Calculated properties

| compound | space group | theory | result |
|---|---|---|---|
| C14H10CdO6 | P2/c | r2SCAN+rVV10 shifted to the HSE06 gap | long-wavelength refractive index 1.82; high-frequency dielectric constant 3.30; real part of the complex refractive index at 589 nm 1.88; birefringence in the long-wavelength limit 0.430; 589 nm birefringence 0.511; constringence 17 |
| InKP2Zn | C2/m | r2SCAN+rVV10 shifted to the HSE06 gap | long-wavelength refractive index 2.81; high-frequency dielectric constant 7.88; real part of the complex refractive index at 589 nm 3.24; birefringence in the long-wavelength limit 0.267; 589 nm birefringence 0.425; energy at which direct absorption first reaches 1 per micrometre 1.77 eV |
| C7H6K3N3O4PbS3 | P21/m | r2SCAN+rVV10 shifted to the HSE06 gap | long-wavelength refractive index 1.77; high-frequency dielectric constant 3.12; real part of the complex refractive index at 589 nm 1.81; birefringence in the long-wavelength limit 0.246; 589 nm birefringence 0.276; constringence 25 |
| C32H16GeI2N8 | P-1 | r2SCAN+rVV10 shifted to the HSE06 gap | long-wavelength refractive index 2.49; high-frequency dielectric constant 6.19; real part of the complex refractive index at 589 nm 1.28; birefringence in the long-wavelength limit 1.089; 589 nm birefringence 1.008; energy at which direct absorption first reaches 1 per micrometre 1.40 eV |
| K2S2SeTi | Cmcm | r2SCAN+rVV10 shifted to the HSE06 gap | long-wavelength refractive index 2.33; high-frequency dielectric constant 5.44; real part of the complex refractive index at 589 nm 2.88; birefringence in the long-wavelength limit 0.324; 589 nm birefringence 1.215; energy at which direct absorption first reaches 1 per micrometre 1.90 eV |
| Li2BeSiS4 | I-4 | r2SCAN shifted to the HSE06 gap | long-wavelength refractive index 2.12; high-frequency dielectric constant 4.48; real part of the complex refractive index at 589 nm 2.18; birefringence in the long-wavelength limit 0.008; 589 nm birefringence 0.012; constringence 26 |
| CrCu2FeO4 | P-3m1 | r2SCAN+U shifted to the HSE06 gap | long-wavelength refractive index 2.53; high-frequency dielectric constant 6.41; real part of the complex refractive index at 589 nm 2.79; birefringence in the long-wavelength limit 0.160; 589 nm birefringence 0.220; energy at which direct absorption first reaches 1 per micrometre 1.76 eV |
| BiMgPaO6 | P312 | r2SCAN shifted to the HSE06 gap | long-wavelength refractive index 2.11; high-frequency dielectric constant 4.46; real part of the complex refractive index at 589 nm 2.18; birefringence in the long-wavelength limit 0.028; 589 nm birefringence 0.030; constringence 21 |
| C2H6N3O4PS | Cc | r2SCAN+rVV10 shifted to the HSE06 gap | long-wavelength refractive index 1.68; high-frequency dielectric constant 2.83; real part of the complex refractive index at 589 nm 1.71; birefringence in the long-wavelength limit 0.237; 589 nm birefringence 0.261; constringence 36 |
| AsBrO2V | P21/m | r2SCAN+U shifted to the HSE06 gap | long-wavelength refractive index 2.09; high-frequency dielectric constant 4.36; real part of the complex refractive index at 589 nm 2.14; birefringence in the long-wavelength limit 0.103; 589 nm birefringence 0.109; constringence 27 |
| CdGeRb2Te4 | I-42m | r2SCAN+rVV10 shifted to the HSE06 gap | long-wavelength refractive index 2.59; high-frequency dielectric constant 6.69; real part of the complex refractive index at 589 nm 3.05; birefringence in the long-wavelength limit 0.279; 589 nm birefringence 0.387; energy at which direct absorption first reaches 1 per micrometre 1.98 eV |
| C28H32Cl2MnN8O2 | P-1 | r2SCAN+rVV10 shifted to the HSE06 gap | long-wavelength refractive index 1.68; high-frequency dielectric constant 2.84; real part of the complex refractive index at 589 nm 1.71; birefringence in the long-wavelength limit 0.135; 589 nm birefringence 0.146; constringence 38 |